Calculated properties

We ran HSE06 hybrid DFT on a substitutional N impurity complexed with a substitutional Au impurity in diamond cubic Si (Fd-3m) (charge 0, spin 1, about C3v symmetry, nucleus: Au with 3 Si at 2.41 Å, part of the defect and with the most spin) (remark: transition-metal guests' couplings missed their lab check; the ground state is unsure; the orbital term is left out, and may be large) and found that its isotropic part of the ¹⁹⁷Au hyperfine tensor is -55.5 MHz and its ¹⁹⁷Au anisotropic hyperfine coupling b (A∥ = a + 2b) is -11.1 MHz.

We ran DD-PBE0 on HSE06 geometries on Au replacing Hf in monoclinic HfO2 (charge +2, spin 1/2, about C1 symmetry, nucleus: Au with 6 O at 1.96 to 2.07 Å, part of the defect, 2.86 Å from the atom with the most spin) (remark: transition-metal guests' couplings missed their lab check) and found that its isotropic part of the ¹⁹⁷Au hyperfine tensor is -3.05 MHz and its ¹⁹⁷Au anisotropic hyperfine coupling b (A∥ = a + 2b) is 0.11 MHz.